Calculations on substitutional Au on the Cd site in SnCd2Se4 in I-42m (1 in 10) with MS1 yield a net spin moment of the cell of 0.999 μB and a largest spin moment on one atom of 0.222 μB.

With PET-OMat-S (machine-learned potential), we obtain for the NbP2(010) surface in C2/m (4.9 Å film) a surface energy of 1.65 J/m².

Calculations on Nb2SnBaO8 in C2/m with HISS+SOC yield a computed smallest direct gap of 7.006 eV.

Calculations on a neutral La interstitial in LaCa6Te8 in I4/mmm (30-atom cell, from the pure elements) with TM (remark: doubtful: it includes the strain energy of another functional's geometry) yield a formation energy of -4.81 eV.

Calculations on Zr2TiPd2Ni2As4 in P1 with r2SCAN meta-GGA yield a lattice constant a of 3.835 Å, a lattice constant b of 6.457 Å and a lattice constant c of 7.373 Å.

Calculations on the Au3Ca2Sr(110) surface in P4/mmm (10.3 Å film) with HISS yield a density of states within about 0.2 eV of the Fermi level of 0.570 states/eV per atom.

Calculations on a slab model of the (10-10) surface of Ir3Mg2Sb (about 8 Å thick (on the ordered crystal's own axes), with In for the outermost Mg) with HSEsol yield a density of states within about 0.2 eV of the Fermi level of 0.242 states/eV per atom.

Calculations on a slab model of the (110) surface of GaCuY2 (about 7 Å thick, with In for the outermost Ga) with SOGGA (remark: doubtful) yield a density of states within about 0.2 eV of the Fermi level of 0.668 states/eV per atom.

Calculations on the (110) surface of Sc4AuGa3 in P4/mmm (11.8 Å film) with DFT (PBEsol) yield a surface energy of 1.32 J/m².

Calculations on substitutional Cr on the Cu site in chalcopyrite GaCuSe2 in I-42d (1 in 8) with HISS yield a computed gap between filled and empty levels of 1.265 eV, a net spin moment of the cell of 5 μB and a largest spin moment on one atom of 4.181 μB.

With r2SCAN+D3(BJ), we obtain for the (101) surface of LaZnPO in P4/nmm (10.9 Å film) a computed band gap of 1.36 eV. Experimentally, bulk LaZnPO (P4/nmm) has a band gap of 1.5 eV (approximate).

Calculations on WMoTa2Si2C6 in Cm with DFT (PBEsol) yield a formation energy of 0.22 eV per atom.

Calculations on a (001) film of La2Ni3Si2 (about 12 Å thick (on the ordered crystal's own axes), with Pt for the outermost Ni) with HSE06 hybrid DFT yield a computed band gap of 0.00 eV.

With PBE0-1/3, we obtain for substitutional S on the O site in OsYRa2O6 in Fm-3m (1 in 18) (remark: not the ground state) a computed widest gap near the Fermi level of 3.159 eV, a computed gap between filled and empty levels of 3.159 eV, a net spin moment of the cell of 9 μB and a largest spin moment on one atom of 1.731 μB.

Calculations on Bi substituting for Te in HfSTe in P-3m1 (1 in 8) with DFT-LDA yield a density of states within about 0.4 eV of the Fermi level of 0.343 states/eV per atom.

Calculations on Na substituting for Mg (site 1 of 2) in β-MgMoO4 in C2/m (1 in 8) with DFT (PBEsol) yield a net spin moment of the cell of 1 μB and a largest spin moment on one atom of 0.081 μB.

With DFT (PBEsol), we obtain for substitutional C on the N site (next to 5 Hf and 1 Ti) in TiHf2N3 in P2_1/m (1 in 12) a density of states within about 0.4 eV of the Fermi level of 0.345 states/eV per atom.

With PET-OMat-S (machine-learned potential), we obtain for Ga2AlCu3Te6 in P31m a shear modulus (Hill average) of 18.46 GPa, a Young's modulus (Hill average) of 48.76 GPa, a highest zone-centre vibration of the computed cell of 323.3 cm⁻¹, an energy of mixing from CuGaTe2 and CuAlTe2 in the P3m1 structure of -1.797 meV/atom, a Poisson's ratio (Hill average) of 0.321 and a longitudinal speed of sound in a polycrystal of 3.574 km/s.

Calculations on substitutional Mo on the W site (3-fold site) in WHfN2 in P-6 (16.7% Mo) with DFT (PBEsol) yield a density of states within about 0.4 eV of the Fermi level of 0.159 states/eV per atom.

Calculations on the (100) surface of KMnSb in P4/nmm (11.4 Å film) with r2SCAN meta-GGA (remark: not the ground state; doubtful: it includes the strain energy of another functional's geometry) yield a surface energy of 0.52 J/m².

Calculations on substitutional Zr on the vanadium site (site 1 of 4) in V4CaO10 in Pm (1 in 8) with HSE06 hybrid DFT (remark: doubtful: it includes the strain energy of another functional's geometry) yield a substitution energy of -1.28 eV.

With HSE06 hybrid DFT, we obtain for the Pt7ZrGe2(100) surface in I4/mmm (4.0 Å film) a density of states within about 0.2 eV of the Fermi level of 0.448 states/eV per atom.

Calculations on AlPd2Pt in Fmmm with DFT-LDA yield a density of states within about 0.4 eV of the Fermi level of 0.591 states/eV per atom.

With DFT (PBEsol), we obtain for Pt substituting for Pd (site 1 of 3) in Pd3Ni5Ge4 in Pm (1 in 6) a substitution energy of 0.13 eV.